- Co2AgNi5 (P2), +0.75% biaxial strain in the (001) plane: PET-OMat-S (machine-learned potential) energy relative to the unstrained structure 1.422 meV/atom, average in-plane stress (tensile positive) 2.561 GPa
- Ag2Zn2AlGaSe6 (P1, triclinic): HSE θD from elastic constants 238.9 K
- In4Ga2Te3Se3 (P3m1, trigonal), at 2 gigapascals: HSE06+D3 unit-cell edge length a 4.036 angstrom, length of lattice vector c 24.69 angstrom, calculated density 5.809 g cm⁻³, average nearest-neighbor distance ⟨dNN⟩ 2.633 angstrom, shortest center-to-vertex distance in the In coordination polyhedron 2.586 angstrom, maximum first-shell bond length around indium 2.766 angstrom
- L10 FePt (P4/mmm, tetragonal), at 4 gigapascals: PBEsol+DMFT calculated E_gap 0.00 eV
- V5B6 (Cmmm), +1.2% biaxial strain in the (001) plane: r²SCAN maximum first-shell bond length around vanadium 2.357 angstrom, (001) out-of-plane strain -0.634 %
- Fe2Al3Ga (C2, monoclinic): r²SCAN bulk modulus B0 162 GPa
- LaNiO2 (P4/mmm, tetragonal), +1.6% [001] uniaxial strain: GGA-PBEsol (remark: doubtful) cell volume per atom 12.8 A^3/atom
- MgCdSTe (R3m, rhombohedral): GGA-PBEsol calculated E_gap 0.33 eV
- CoNiAgCu (Pmm2, orthorhombic): rMS-RPBEl (remark: doubtful: it includes the strain energy of another functional's geometry) formation energy per atom 0.24 eV per atom
- Ge2SnS2Te (I4/mmm): r²SCAN calculated density 5.076 g cm⁻³, average nearest-neighbor distance ⟨dNN⟩ 2.611 angstrom, unit-cell edge length a 4.153 angstrom, length of lattice vector c 17.29 angstrom, average Ge-site bond length (6 nearest neighbors) 2.894 angstrom
- Hf3CdC (Cmcm, orthorhombic): PET-OMat-S (machine-learned potential) formation energy per atom -0.46 eV per atom
- Ga2CrTeO8 (Cmmm, orthorhombic), biaxially strained by +2.4% in the (001) plane: HSE magnetic moment per atom 0.17 μ_B/atom